Simulation summary

Na3Ca3AlP4 (P63mc), Se substituting for P (4-fold site), 1 in 16 / LDA (remark: doubtful: it includes the strain energy of another functional's geometry) / energy of substitution: -0.5 eV
rhombohedral C₂Hf₃N₂Zr (R3m), O replacing C (next to 3 Hf and 3 Zr), site fraction 1/8 / HSE06 / energy of substitution: -2.7 eV
cubic Nb₃Rh (Pm3̄n), As replacing Rh, site fraction 1/8 / r²SCAN / energy of substitution: -0.3 eV
trigonal AuPt₂Y₃Zn₃ (P31m), Ni replacing Pt, site fraction 1/6 / r2SCAN-L (remark: doubtful: it includes the strain energy of another functional's geometry) / energy of substitution: 1.7 eV
MgAg2In (Fm-3m), Pt substituting for Ag, 1 in 16 / OFR2 (remark: doubtful: it includes the strain energy of another functional's geometry) / energy of substitution: -1.3 eV
tetragonal MgO₄V₂ (I4₁/amd), Nb replacing vanadium, site fraction 1/8 / PBEsol / energy of substitution: 0.1 eV
LaAuPb (Cmc21), Ce substituting for La, 1 in 8 / r2SCAN+rVV10 (remark: doubtful: it includes the strain energy of another functional's geometry) / energy of substitution: 0.3 eV
trigonal AsCNbTi (P3̄m1), N replacing C (next to 6 Nb), site fraction 1/8 / PET-MAD-S 1.6 (machine-learned potential) / energy of substitution: -0.7 eV
monoclinic GeMg₂O₈Sn₂ (C2/m), Si replacing Sn, site fraction 1/4 / AM05 (remark: doubtful: it includes the strain energy of another functional's geometry) / energy of substitution: -3.2 eV
tetragonal Ba₅Hf₄S₁₃ (I4/mmm), Rb replacing Ba (site 2 of 3), site fraction 1/10 / PBEsol / energy of substitution: 2.9 eV
InGa7N8 (Pm), Al substituting for Ga (site 2 of 7), 1 in 14 / HSE06 / energy of substitution: -1.8 eV
rhombohedral Mg₃Ni₈Y (R3m), Cd replacing Mg (next to 4 Mg and 12 Ni), site fraction 1/12 / PET-MAD-S 1.6 (machine-learned potential) / energy of substitution: 0.5 eV
stannite Cu2ZnSiTe4 (I-42m), Sn substituting for Te, 1 in 16 / PET-OMAD-S (machine-learned potential) / energy of substitution: 1.4 eV
rhombohedral calcium tin oxide (R3̄), Co replacing Sn, site fraction 1/8 / HSE06 / energy of substitution: 3.5 eV
trigonal AlO₃Sn (P3̄1m), Cd replacing Al, site fraction 1/6 / HSE06 (remark: doubtful: it includes the strain energy of another functional's geometry) / energy of substitution: 9.0 eV
Al8As7Sb (Pmm2), Hg substituting for Al (site 6 of 6), 1 in 16 / PBEsol / energy of substitution: 1.4 eV